First-principles data

compound	space group	system	method	remark	result
Ba2 Hg1 S3	Pnma, no. 62	substitutional Sb impurity at the S site (Sb_{S}) (site 1 of 3), substitution level 1/24	WC	doubtful	theoretical widest gap near the Fermi level 0.796 eV
fergusonite YNbO4	C2/c	Sc substituting for Nb, 1 in 4	PBEsol	-	net spin moment of the cell 1.994 μB; largest spin moment on one atom 0.487 μB